DFT results

We ran PBEsol on YGaN₂ [P3m1] and found that its K_0 is 133 GPa.
We ran rVV10 on PSiF₇ [P-1] and found that its K_0 is 11 GPa.